Calculations on triclinic C10H2F4O2Se (P-1, No. 2) with OFR2 yield a CBM effective mass of 1.09 m0.
With r2SCAN meta-GGA, we obtain for tetragonal Mg5Zr3 (I4/mmm, No. 139) ((001)-plane biaxial strain: -4.5%) a N(E) within ~0.2 eV of EF of 0.827 states/eV per atom, an E_strained − E_unstrained of 21.17 meV atom⁻¹ and a mean in-plane stress σ∥ (positive = tensile) of -4.359 GPa.
With SevenNet-0 (machine-learned potential), we obtain for MgAl2TiO6 (P-3m1) a K0 of 56 GPa.
Calculations on cubic MnAg3 (Pm-3m, No. 221) (in the MnPt3 lattice) with r2SCAN meta-GGA yield a magnetization M of 1.09 μB/atom.
With vdW-DF-cx+SOC, we obtain for monoclinic HgMnF6 (C2/m, No. 12) a magnetization M of 0.37 μB/atom.
With HSE06 hybrid DFT, we obtain for monoclinic Pb5SnS5Se (Pm, No. 6) a volume per atom of 26.9 Å³/atom.
With HSE06 hybrid DFT, we obtain for monoclinic FeSeO (P2_1/c, No. 14) (+2.4% (100) biaxial strain, out-of-plane dimension fixed) a nearest-neighbor distance averaged over all atoms of 1.914 Å, a shortest center-to-vertex distance in the Se coordination polyhedron of 1.852 Å and a longest Se–neighbour distance in the first coordination sphere of 2.385 Å.
Calculations on trigonal Ni2In3 (P-3m1, No. 164) (+2.4% strain applied along the [0001] axis) with SG4 yield a calculated band gap Eg of 0.00 eV.
Calculations on rhombohedral Mg2Cu3SbO6 (R-3c, No. 167) ((10-10)-plane biaxial strain: -2.4%) with HSE06 hybrid DFT yield a calculated Eg (direct) of 2.690 eV.
With HSE06 hybrid DFT, we obtain for hexagonal Sc2Co3Si (P6_3/mmc, No. 194) a formation energy per atom of -0.29 eV atom⁻¹.
Calculations on A-type gadolinium(III) oxide (under +5.4% shear between [11-20] and [1-100]) with PBEsol+SOC yield a magnetization M of 2.78 μB/atom.
With SevenNet-0 (machine-learned potential), we obtain for orthorhombic TiIr2 (Cmcm, No. 63) (remark: doubtful: it relaxed to a cell whose proportions differ from the given one's by over 8%) a Voigt–Reuss–Hill shear modulus of 41.32 GPa, an E_Hill of 118.2 GPa, a polycrystalline Poisson's ratio ν (Hill average) of 0.430, an aggregate compressional wave velocity VP of 4.553 km s⁻¹, a vt (polycrystal) of 1.592 km s⁻¹ and a ΘD (elastic) of 220.1 K.
With MS2, we obtain for orthorhombic Cs2MgPb (Cmcm, No. 63) a calculated band gap Eg of 0.22 eV.
Calculations on cubic TiFe4Ir (F-43m, No. 216) (-2.4% strain applied along the [001] axis) with vdW-DF-cx yield a magnetization M of 1.09 μB/atom.
With HSE06+D3(BJ), we obtain for triclinic C20H16Cl4Cu4P4 (P-1, No. 2) (remark: without LO-TO splitting) an ω_max(Γ) of 3213 1/cm.
With WC, we obtain for orthorhombic MgPb2SeTe2 (Immm, No. 71) a CBM effective mass of 0.23 m0.